With HSE06 on r2SCAN geometries, we obtain for an O atom (bonded to 2 In and 2 Ga at 1.85 to 2.50 Å) in amorphous 2:1:3 indium-gallium-zinc oxide (defect-free quenched configuration #6) (remark: such values missed their lab check; a learned potential made the glass; the sign means little, as η is near 1) a C_Q (e²qQ/h) of ¹⁷O of -3.63 MHz.

Calculations on a surface O atom (bonded to Si, and to N of the adsorbate; 0.1 Å above the adsorbate-free surface's top heavy atom) beside reacted atomic N (turned into NH (with H from the slab, on O)) on α-cristobalite SiO2(101) with 4.9 single silanols per nm² (coverage 0.61 per nm²) with r2SCAN+rVV10 (remark: other products may be lower) yield a bond length d(O-Si) of 1.67 Å and a bond length between surface O and adsorbate N of 1.36 Å.

Calculations on a Ga atom (bonded to 4 O; 2.68 Å from the defect) at interstitial H (charge -1; as H on metal; nearest metals Ga at 1.5 Å, Ga at 2.7 Å, Ga at 2.9 Å, In at 3.2 Å and Ga at 3.3 Å) in amorphous indium gallium oxide with an atomic In:Ga ratio of 1:5 with HSE06 on r2SCAN geometries (remark: such values missed their lab check; a learned potential made the glass; usually not the lowest form at this charge; includes a lasting rearrangement of the glass) yield a quadrupole interaction constant C_Q of the ⁷¹Ga nucleus of -22.3 MHz.

Calculations on Ag_{Zr} in baddeleyite (ZrO2) (charge +2, spin 1/2, about C1 symmetry, nucleus: O with 4 Zr at 2.16 to 2.28 Å, 2.54 Å from the atom with the most spin) with r2SCAN on HSE06 geometries (remark: a lower, rearranged state exists) yield a ¹⁷O C_Q of -0.60 MHz and a Voronoi spin population of the atom of 0.033 electrons.

With r2SCAN ΔSCF on r2SCAN+rVV10 geometries, we obtain for a surface Ga atom (bonded to 3 N, and to Cl of the adsorbate; 0.1 Å below the adsorbate-free surface's top heavy atom) beside reacted AlMe2Cl (split into CH3AlCl (on Ga and N) and CH3 (on Ga)) on clean GaN(10-10) surface (at a coverage of 1.01/nm²) (remark: its lab check passed, but had no case like this; its calibration, in a metal, may not carry over; other products may be lower) a Ga 2p3/2 binding energy (referenced to the vacuum level of the adsorbate-free surface, calibrated to one measured line) of 1122.07 eV.

Calculations on the etch step I2(g) → I (on the site's neighbour I) + I (on the site's neighbour Si), with the surface's Si-Si (the named bond) parted (the first reaction of I2 near the Si-Si chain bond of (*Si)(*SiH)SiI2; once the site has reacted with 1 HI) on Si(110) with a monolayer of H (one on each outermost Si atom) (supercell cross-section 1.25 nm²) with r2SCAN+rVV10 (remark: not checked against measurements) yield an energy of adsorption before reaction (negative = favourable) of -0.62 eV and a reaction energy from separated reactants to product of -0.01 eV.

Calculations on the reaction Si-N + H2 → Si-H + H-N of one molecule with one Si-N bond in hydrogenated a-SiCN containing 21 atom % H (Si46N32C26H28 supercell) (attack on Si bonded to 2 N and 2 C, at one 1.94 Å bond chosen for a low-energy TS, the leaving N linking 3 Si with angles of 103° and 144° to that bond) with PBE0-D3(BJ) on r2SCAN+rVV10 geometries (remark: barely checked against measurements; the glass is a bond-switching model; this glass's gap and easiest reactions may be those of defects; probably about 0.2 eV too low, to judge by coupled cluster on molecules) yield a transition state energy E_TS (referenced to the free gas and pristine glass) of 0.99 eV and an E_TS − E(lowest state of the molecule beside the bond) of 0.69 eV.

Calculations on gaseous Co(CF3)(CO)3 (name: tricarbonyl(trifluoromethyl)cobalt) with ωB97M-V//ωB97X-D3(BJ) (remark: a ground state's spin is unsure) yield a cation energy change on optimisation from the neutral molecule's geometry of -0.58 eV and an anion energy change on optimisation from the neutral molecule's geometry of -0.70 eV.